compound & case & functional & remark & O transfer energy from the film into the electrode [eV] \\
\hline
ferroelectric o-phase (Pca21) ZrO$_2$ (001) layer between two grounded Pt (110) contacts & 8 cation planes thick, fcc Pt strained to fit the film, abrupt single-domain model, polarization counted from cubic fluorite, polarized from bottom to top, with one O moved from the film's outermost layer into the electrode at the bottom interface, one per 80 Å², neutral cell & r2SCAN+rVV10 & this method missed its lab check; the electrode is strained by up to 5.3%; an electrode reconstructed; the defect may be spread over several sites & 2.87 \\
polar Pca2_1 Hf$_{0.5}$Zr$_{0.5}$O$_2$(001) slab between the Ta faces of two TaC(111) electrodes shorted together & 8 cation planes thick, ordered alloy, rock-salt TaC strained to fit the film, abrupt single-domain model, polarization counted from cubic fluorite, polarized from bottom to top, with one O moved from the film's outermost layer into the electrode at the top interface, one per 79 Å², neutral cell & LDA on r2SCAN+rVV10 geometries & the same calculation in r2SCAN+rVV10 missed its lab check; an electrode reconstructed; the defect may be spread over several sites & 2.94 \\
a shorted capacitor of polar (Pca21) HfO2 (001) between NiSi2(110) electrodes & 8 cation planes thick, fluorite-type NiSi2 strained to fit the film, abrupt single-domain model, polarization counted from cubic fluorite, polarized from bottom to top, with one O moved from the film's outermost layer into the electrode at the bottom interface, one per 79 Å², neutral cell & PBEsol with a finer k-mesh on r2SCAN+rVV10 geometries & the same calculation in r2SCAN+rVV10 missed its lab check & 2.57 \\
a shorted capacitor of polar (Pca21) Hf0.5Zr0.5O2 (001) between Nb-ended NbN(111) electrodes & 8 cation planes thick, ordered alloy, rock-salt NbN strained to fit the film, abrupt single-domain model, polarization counted from cubic fluorite, polarized from bottom to top, with one O moved from the film's outermost layer into the electrode at the bottom interface, one per 79 Å², neutral cell & spin-polarized r2SCAN+rVV10 on geometries relaxed without spin & the same calculation in r2SCAN+rVV10 missed its lab check; an electrode reconstructed; the defect may be spread over several sites & 0.62 \\
ferroelectric o-phase (Pca21) Hf$_{0.5}$Zr$_{0.5}$O$_2$ (001) layer between two grounded Ag (111) contacts & 8 cation planes thick, ordered alloy, fcc Ag strained to fit the film, abrupt single-domain model, polarization counted from cubic fluorite, polarized from bottom to top, with one O moved from the film's outermost layer into the electrode at the top interface, one per 79 Å², neutral cell & RPBE on r2SCAN+rVV10 geometries & the same calculation in r2SCAN+rVV10 missed its lab check; includes a change in the film far from the defect & 4.88 \\
polar Pca2_1 Hf$_{0.5}$Zr$_{0.5}$O$_2$(001) slab between the V faces of two VN(111) electrodes shorted together & 8 cation planes thick, ordered alloy, rock-salt VN strained to fit the film, abrupt single-domain model, polarization counted from cubic fluorite, polarized from bottom to top, with one O moved from the film's outermost layer into the electrode at the top interface, one per 79 Å², neutral cell & PBEsol with a finer k-mesh on r2SCAN+rVV10 geometries & the same calculation in r2SCAN+rVV10 missed its lab check; an electrode reconstructed; the vacancy moved or changed its form; the defect may be spread over several sites; includes a change in the film far from the defect & 1.45 \\